Calculated properties

Crystal	Symmetry	System	Theory	Result
rhombohedral K4CeDy3S8 (potassium cerium dysprosium sulfide)	R-3m	-	r2SCAN+rVV10	effective mass of electrons 0.66 m0
monoclinic Sc2CrFeSi2C	Cm	-	DFT (r2SCAN)	average partial charge on scandium by Bader partitioning 1.63 e; average partial charge on chromium by Bader partitioning 0.55 e; average partial charge on iron by Bader partitioning -0.13 e; average partial charge on silicon by Bader partitioning -1.00 e; average partial charge on carbon by Bader partitioning -1.67 e
rhombohedral SrCa2Pd8Pt intermetallic	R-3m	-	DFT (r2SCAN)	formation energy from the elements -0.62 eV per atom
orthorhombic K2RhBr5 (potassium rhodium bromide)	Cmcm	-	r2SCAN + spin-orbit coupling	spin splitting of the valence band 0.00 meV; k-linear spin-splitting coefficient of the valence band 0.00 eV Å; energy separation of the spin-split conduction bands 0.00 meV; conduction band spin splitting parameter α_c 0.00 eV Å
monoclinic Sc2Cu4Zn3 intermetallic	C2/m	-	DFT (r2SCAN)	unscreened free-carrier plasma energy ħω_p 4.49 eV; lowest bare plasma energy over all polarisations 4.07 eV; lowest plasmon energy 13.37 eV; plasmonic FOM (−Re ε/Im ε) at 633 nm 0.69; α_s (opaque sample) 38 %; visible light transmission (VLT) through a 10 nm film 38 %
monoclinic Bi3OsO7 (bismuth osmium oxide)	P2_1	-	DFT (r2SCAN)	minimum Os–O interatomic distance 1.94 Å; minimum Bi–O interatomic distance 2.17 Å
monoclinic TiCr2P3 (titanium chromium phosphide)	Pm	-	DFT (r2SCAN)	V/N 14.9 A^3/atom
orthorhombic Eu2YTaO7 (europium yttrium tantalum oxide)	Cmcm	-	hybrid DFT (HSE06)	theoretical energy band gap 3.16 eV
orthorhombic Sr2YCu4O8 (strontium yttrium copper oxide)	Cmmm	-	DFT (r2SCAN)	average Bader volume of Sr 16.6 Å³; average Bader volume of Y 11.7 Å³; average Bader volume of Cu 10.8 Å³; average Bader volume of O 12.7 Å³
B1 TiC	-	-	hybrid DFT (HSE06)	theoretical energy band gap 0.00 eV
orthorhombic Ti4AuC2 (titanium gold carbide)	Cmcm	-	DFT (r2SCAN)	abs. cross section per particle volume (small sphere in water, 400–700 nm) 14 μm²/μm³; abs. cross section per particle volume (small sphere in water, 700–1350 nm) 6.4 μm²/μm³
rhombohedral Y3RuO6 (yttrium ruthenium oxide)	R-3	99Ru Mössbauer spectroscopy	DFT (r2SCAN)	⟨δ⟩ relative to Ru metal -0.47 mm/s